Calculated properties

Crystal, Space group, Method, Magnetic moment [Bohr magnetons per atom]
VTcN4H4, Pm, r2SCAN+rVV10, 0.00
LuInS2, R-3m, r²SCAN, 0.00